Simulation summary

Compound  System  Theory  Remark  Energy of the heaped or upright form relative to the flat-lying form [eV]
6-atom palladium nucleus on the clean GaAs(110) surface  non-reacted adsorption configuration  HSE06+D3(BJ)//r2SCAN+rVV10  the same calculation in r2SCAN+rVV10 missed its lab check; an atom lies within the surface; a larger cell may hold a lower, longer shape; rests on an intact structure that is metastable against reacting with the surface; the program warned about an electronic state; the flat form isn't level  -1.06
Ru_4/β-Si3N4(10-10) with surface NH2 and NH densities of 4.5 and 4.5 nm⁻², respectively  non-reacted adsorption configuration  PBEsol  the same calculation in r2SCAN+rVV10 missed its lab check; may include a change of the surface itself; an atom lies within the surface; a lower flat form between the capping groups may have been missed; rests on an intact structure that is metastable against reacting with the surface  -1.14
2 Re atoms clustered on an α-cristobalite SiO2(101) surface having 4.9 single surface hydroxyls (one OH per Si) per nm²  non-reacted adsorption configuration  HSE06+D3(BJ)//r2SCAN+rVV10  the same calculation in r2SCAN+rVV10 missed its lab check; rests on an intact structure that is metastable against reacting with the surface  -0.18
Mg_5 on hydroxylated monoclinic HfO2(-111), terminal OH density 2.3 nm⁻², bridging OH density 2.3 nm⁻²  non-reacted adsorption configuration  r2SCAN+rVV10  this method missed its lab check  -0.03
6-atom Pd cluster on θ-TaN(0001) terminated by one monolayer of NH in the next N positions  non-reacted adsorption configuration  RPBE  the same calculation in r2SCAN+rVV10 missed its lab check; a lower flat form between the capping groups may have been missed; a larger cell may hold a lower, longer shape; an idealized termination  -1.35
Co_4 on O-terminated TiN(111) (O filling the next N layer's sites, H on 1/3 of the O)  non-reacted adsorption configuration  r2SCAN+rVV10  this method missed its lab check; rests on an intact structure that is metastable against reacting with the surface; an idealized termination  -1.11
Pt_2 cluster supported on bare rutile TiO2(110)  non-reacted adsorption configuration  r2SCAN+rVV10  this method missed its lab check; the heaped form may be barely stable, or a saddle; depends on the slab's thickness  1.40
a 6-atom Sb cluster on monolayer MoSe2  unreacted with the surface  PBEsol  the same calculation in r2SCAN+rVV10 missed its lab check; the flat form isn't level  -1.83
3-atom Mn cluster on a free-standing MoS2 monolayer with 1/16 of the top-layer S atoms removed  non-reacted adsorption configuration  rev-vdW-DF2  the same calculation in r2SCAN+rVV10 missed its lab check; rests on an intact structure that is metastable against reacting with the surface; the flat form isn't level  0.33